DFT results

Crystal	Space group	Case	Theory	Remark	Result
ordered Mg0.75Cd0.25Te	P-43m	substitutional Si on the Mg site (Si_Mg), an ordered alloy	HSE	a charge may not be stable	luminescence band width at room temperature for capture of an electron by the defect with charge +2 0.37 eV
ceria (CeO2)	-	interstitial P atom (P_i)	HSE	a lower state may be missing; an unsure finite-size correction; this method missed its lab check on levels	PL FWHM (300 K, hole capture, initial charge +4) 0.67 eV
ordered In0.25Al0.75As	P-43m	substitutional W on the Al site (W_Al), an ordered alloy	DD-RSH-CAM	-	PL FWHM (300 K, hole capture, initial charge 0) 0.24 eV
cubic La2O3	Ia-3	interstitial Ta	HSE	a lower state may be missing; an unsure finite-size correction; a charge may not be stable; this method missed its lab check on levels	PL FWHM (300 K, hole capture, initial charge +4) 0.70 eV
ordered In0.5Al0.5P	P-4m2	substitutional vanadium on the In site	DD-RSH-CAM	this method missed its lab check on levels	PL FWHM (300 K, hole capture, initial charge -1) 0.29 eV
GaAl3P4	P-43m	Au on Al's site, an ordered alloy	HSE	-	luminescence band width at room temperature for capture of an electron by the defect with charge 0 0.24 eV
MgZn3Se4	P-43m	interstitial Ru, an ordered alloy	HSE	a lower state may be missing; this method missed its lab check on levels	luminescence band width at room temperature for capture of an electron by the defect with charge +2 0.40 eV
greenockite (CdS)	-	interstitial Pd atom (Pd_i)	HSE	a lower state may be missing; this method missed its lab check on levels	luminescence band width at room temperature for capture of an electron by the defect with charge +1 0.37 eV
rutile MgF2	P42/mnm	interstitial W	DD-RSH-CAM	a lower state may be missing; this method missed its lab check on levels	luminescence band width at room temperature for capture of an electron by the defect with charge +4 0.95 eV
zinc-blende GaP	F-43m	K on Ga's site	DD-RSH-CAM	-	PL FWHM (300 K, hole capture, initial charge -2) 0.34 eV
YAl3N4	Cm	Pd on Al's site, an ordered alloy, on the 2a site with 4 N neighbours at a mean 1.95 Å	HSE	-	luminescence band width at room temperature for capture of an electron by the defect with charge 0 0.56 eV
ordered Ga0.125Al0.875N	Cm	substitutional Pb on the Ga site (Pb_Ga), an ordered alloy	HSE	a charge may not be stable; this method missed its lab check on levels	PL FWHM (300 K, hole capture, initial charge 0) 0.63 eV
ordered Sc0.125Al0.875N	Cm	substitutional K on the Sc site (K_Sc), an ordered alloy	HSE	-	luminescence band width at room temperature for capture of an electron by the defect with charge -1 0.63 eV
bixbyite Dy2O3	-	interstitial Cr atom (Cr_i)	DD-RSH-CAM	a lower state may be missing; this method missed its lab check on levels	PL FWHM (300 K, hole capture, initial charge +2) 0.84 eV
ordered inverse spinel Zn2SnO4	P4_122	substitutional Ni on the Sn site (Ni_Sn)	HSE	this method missed its lab check on levels	PL FWHM (300 K, hole capture, initial charge -1) 0.63 eV
Si2CN4	Aea2	substitutional Cu on the C site (Cu_C)	HSE	this method missed its lab check on levels	PL FWHM (300 K, hole capture, initial charge -2) 0.66 eV
ordered In0.25Al0.75P	P-43m	substitutional Sr on the In site (Sr_In), an ordered alloy	DD-RSH-CAM	this method missed its lab check on levels	luminescence band width at room temperature for capture of an electron by the defect with charge 0 0.29 eV
Al7BN8	Cm	interstitial Pd atom (Pd_i), an ordered alloy	DD-RSH-CAM	a lower state may be missing; this method missed its lab check on levels	luminescence band width at room temperature for capture of an electron by the defect with charge +1 0.67 eV
ordered Ga0.5Al0.5Sb	P-4m2	interstitial Mo atom (Mo_i), an ordered alloy	HSE	a lower state may be missing; this method missed its lab check on levels	luminescence band width at room temperature for capture of an electron by the defect with charge +1 0.17 eV
Zn4SeS3	P-43m	As on S's site, an ordered alloy	HSE	not checked against measurements	luminescence band width at room temperature for capture of an electron by the defect with charge 0 0.39 eV
luzonite Ga3AlAs4	P-43m	Nb on Al's site, an ordered alloy	HSE	-	luminescence band width at room temperature for capture of an electron by the defect with charge +1 0.19 eV
HfSiO4	I41/amd	Re on Hf's site	HSE	-	luminescence band width at room temperature for capture of an electron by the defect with charge +1 0.89 eV
Al8SbAs7	F-43m	Bi on Al's site, an ordered alloy, on the 16e site with 4 As neighbours at a mean 2.48 Å	DD-RSH-CAM	-	luminescence band width at room temperature for capture of an electron by the defect with charge +1 0.22 eV
ordered Ga0.75Al0.25P	P-43m	interstitial Ni atom (Ni_i), an ordered alloy	HSE	a lower state may be missing; this method missed its lab check on levels	luminescence band width at room temperature for capture of an electron by the defect with charge +1 0.25 eV